## Au4Ag in R-3m
EAM (force field) results
C44: 25.19 GPa
ν$_{VRH}$: 0.407
polycrystalline P-wave velocity: 3.286 km s⁻¹
S-wave velocity of the polycrystalline material: 1.299 km s⁻¹
Debye temperature (elastic): 170.7 K